crystal	system	method	remark	result
neutral H atom interacting with a neutral F atom in vacuum	zero of energy at infinitely separated atoms, lowest electronic state obtained	scalar-relativistic r2SCAN	not checked against measurements	interaction energy ΔE_int at 0.05 Å 1930.3 eV; interaction energy ΔE_int at 0.07 Å 1246.0 eV; interaction energy ΔE_int at 0.1 Å 759.4 eV; interaction energy ΔE_int at 0.125 Å 544.2 eV; interaction energy ΔE_int at 0.15 Å 406.1 eV; interaction energy ΔE_int at 0.2 Å 241.6 eV
neutral O atom interacting with a neutral Mg atom in vacuum	zero of energy at infinitely separated atoms, lowest electronic state obtained	scalar-relativistic MP2	not checked against measurements	interaction energy ΔE_int at 0.7 Å 88.47 eV; interaction energy ΔE_int at 0.8 Å 57.51 eV; interaction energy ΔE_int at 0.9 Å 38.85 eV; interaction energy ΔE_int at 1 Å 24.98 eV; interaction energy ΔE_int at 1.1 Å 14.37 eV; interaction energy ΔE_int at 1.2 Å 7.478 eV